Q: What does r²SCAN give for the (11-20) surface of PbS [P63/mmc] (8.1 Å film)?
A: The calculated bandgap energy is 1.25 eV.
When bulk PbS (cubic, Fm-3m) is measured, the band gap is 0.41 eV (298 K).

Q: What does SevenNet-0 (machine-learned potential) give for Zr$_{5}$NiPt$_{2}$ [P-4m2, No. 115] (remark: doubtful: the cell and its end members may not have kept one structure)?
A: The mixing energy relative to Zr$_{5}$Pt$_{3}$ and Zr$_{5}$Ni$_{3}$ in the P-4m2 structure is -23.14 meV atom⁻¹.

Task: estimate the HSE06 result for a Ga$_{Ge}$ center in Mn$_{2}$Ni$_{3}$Ge [R-3m, No. 166] (1-in-4 replacement).
Answer: density of states within about 0.4 eV of the Fermi energy 0.345 states/eV per atom, spin polarization near the Fermi level -22.21 %, total magnetization of the cell 39.69 μB and highest spin magnetic moment among all atomic sites 4.341 μB

Q: What does DSH give for a Se$_{i}^{×}$ center in Be$_{2}$CdZn$_{2}$Se$_{5}$ [R3m, No. 160] (40 atoms per supercell)?
A: The calculated largest gap near E$_{F}$ is 2.836 eV and the calculated HOMO-LUMO gap is 2.836 eV.

Q: What does MACE-MPA-0 (machine-learned potential) give for Fe$_{4}$Sb$_{4}$Se$_{3}$S [P1, No. 1]?
A: The G$_{Hill}$ is 77.04 GPa, the VRH-averaged elastic modulus E is 188.5 GPa, the maximum zone-centre phonon frequency ω$_{max}$ of the modelled cell is 342.2 cm-1, the mixing energy relative to FeSbSe and FeSbS in the P21/c structure is 7.631 meV atom⁻¹, the Poisson's ratio (Hill) is 0.223 and the v$_{L}$ (polycrystal) is 5.312 km s⁻¹.

Q: What does HSE06 give for a (010)-oriented CdZn$_{3}$S$_{3}$Se surface [Cm, No. 8] (9.8 Å thick film)?
A: The mean nearest-neighbour distance is 2.345 Å, the slab thickness between the outermost nuclei is 8.332 Å and the shortest nearest-neighbor distance is 2.253 Å.

Q: What does PBEsol give for the (100) surface of UOSe [P4/nmm] (3.8 Å film) (remark: doubtful)?
A: The work function Φ is 4.39 eV.

Q: What does HSE06 give for a (010)-oriented wurtzite-derived cadmium germanium nitride surface (6.9 Å thick film)?
A: The CBM depth below vacuum is 4.13 eV.